Simulation summary

At the r²SCAN+rVV10 level, a surface Si atom (bonded to 4 Ni and Si, and to O of the adsorbate; level with the adsorbate-free surface's top heavy atom) beside intact adsorbed dicobalt hexacarbonyl tert-butylacetylene on pristine (010) facet of Pnma NiSi (smallest lattice constant b) (coverage 0.44 per nm²) (remark: the thin slab distorts; the surface is metastable, as it has a lower form; partly dissociated, with a bond stretched by over 18%; a bond of the surface opens) shows a shortest bond length Si-Ni of 2.24 Å, a longest bond length Si-Ni of 2.35 Å, a bond length Si-Si of 2.59 Å and a bond length Si-O (to the adsorbate) of 1.78 Å.